Simulation summary

rev-vdW-DF2 gives CH3N(a) → CH3(a) + N(a) on the Si-terminated (112) face of the tetragonal polymorph of MoSi2 a C-N separation at the saddle point for the dissociating bond of 2.06 angstrom, an imaginary frequency of the transition state (magnitude, rigid slab) of 555 1/cm, a total net Bader charge of the adsorbed species in the TS geometry of -1.73 e and a zero-point energy correction to the forward activation energy of -0.13 eV.

rev-vdW-DF2 gives the bond scission of adsorbed HCN that gives CH* and N* on rhodium (111) a C-N separation at the saddle point for the dissociating bond of 1.80 angstrom, an imaginary frequency of the transition state (magnitude, rigid slab) of 388 1/cm, a total net Bader charge of the adsorbed species in the TS geometry of -0.77 e and a zero-point energy correction to the forward activation energy of -0.05 eV.

rev-vdW-DF2 predicts that the bond scission of adsorbed CH2N that gives CH2* and N* on ruthenium (10-11) has a C-N separation at the saddle point for the dissociating bond of 2.05 angstrom, an imaginary frequency of the transition state (magnitude, rigid slab) of 479 1/cm, a total net Bader charge of the adsorbed species in the TS geometry of -0.95 e and a zero-point energy correction to the forward activation energy of -0.15 eV.

rev-vdW-DF2 gives the CHNH* → CH* + NH* reaction on silicon-terminated MnP-type RhSi(011) (axes b < a < c) a C-N separation at the saddle point for the dissociating bond of 2.52 angstrom, an imaginary frequency of the transition state (magnitude, rigid slab) of 189 1/cm, a total net Bader charge of the adsorbed species in the TS geometry of -1.82 e and a zero-point energy correction to the forward activation energy of -0.11 eV.

rev-vdW-DF2 predicts that the reaction CNH2* → NH2* + C* on Si-terminated TiSi(210) (axes b < c < a) has a C-N separation at the saddle point for the dissociating bond of 2.18 angstrom, an imaginary frequency of the transition state (magnitude, rigid slab) of 370 1/cm, a total net Bader charge of the adsorbed species in the TS geometry of -1.82 e and a zero-point energy correction to the forward activation energy of -0.11 eV.

rev-vdW-DF2 gives CH2NH* dissociation into CH2* and NH* on the Co/Si-terminated CoSi(100) surface a C-N separation at the saddle point for the dissociating bond of 2.16 angstrom, an imaginary frequency of the transition state (magnitude, rigid slab) of 318 1/cm, a total net Bader charge of the adsorbed species in the TS geometry of -1.23 e and a zero-point energy correction to the forward activation energy of -0.13 eV.

rev-vdW-DF2 gives the reaction CH3N* → CH3* + N* on Si-terminated ZrSi2(021) (axes c < a < b) a C-N separation at the saddle point for the dissociating bond of 2.08 angstrom, an imaginary frequency of the transition state (magnitude, rigid slab) of 590 1/cm, a total net Bader charge of the adsorbed species in the TS geometry of -1.57 e and a zero-point energy correction to the forward activation energy of -0.11 eV.

rev-vdW-DF2 predicts that the reaction CH2N* → CH2* + N* on Si-terminated Mo5Si3(110) has a C-N separation at the saddle point for the dissociating bond of 1.93 angstrom, an imaginary frequency of the transition state (magnitude, rigid slab) of 552 1/cm, a total net Bader charge of the adsorbed species in the TS geometry of -1.88 e and a zero-point energy correction to the forward activation energy of -0.08 eV.

rev-vdW-DF2 gives CCN_ads → C2_ads + N_ads on silicon-terminated NbSi2(10-12) a C-N separation at the saddle point for the dissociating bond of 1.83 angstrom, an imaginary frequency of the transition state (magnitude, rigid slab) of 477 1/cm, a total net Bader charge of the adsorbed species in the TS geometry of -3.53 e and a zero-point energy correction to the forward activation energy of -0.06 eV.

rev-vdW-DF2 predicts that the reaction CH2NH* → CH2* + NH* on Mo(321) has a C-N separation at the saddle point for the dissociating bond of 1.88 angstrom, an imaginary frequency of the transition state (magnitude, rigid slab) of 494 1/cm, a total net Bader charge of the adsorbed species in the TS geometry of -1.21 e and a zero-point energy correction to the forward activation energy of -0.09 eV.

rev-vdW-DF2 gives the surface reaction CNH_ads → NH_ads + C_ads at the Al-terminated (100) surface of RuAl a C-N separation at the saddle point for the dissociating bond of 2.33 angstrom, an imaginary frequency of the transition state (magnitude, rigid slab) of 246 1/cm, a total net Bader charge of the adsorbed species in the TS geometry of -3.03 e and a zero-point energy correction to the forward activation energy of -0.06 eV.

rev-vdW-DF2 gives the dissociation of adsorbed CH2NH2 into adsorbed CH2 and NH2 on the Si-terminated CoSi2(111) surface a C-N separation at the saddle point for the dissociating bond of 2.09 angstrom, an imaginary frequency of the transition state (magnitude, rigid slab) of 396 1/cm, a total net Bader charge of the adsorbed species in the TS geometry of -0.74 e and a zero-point energy correction to the forward activation energy of -0.13 eV.